triclinic AsGe<sub>2</sub>PSe<sub>2</sub> (P-1) was studied in r²SCAN+D3(BJ), where its theoretical density equals 4.671 g/cm³, its average nearest-neighbor distance equals 2.365 Å, its lattice parameter a equals 6.066 Å, its b-axis lattice constant equals 7.544 Å, its lattice constant c equals 7.691 Å and its mean As–neighbor distance (3 nearest neighbors) equals 2.442 Å.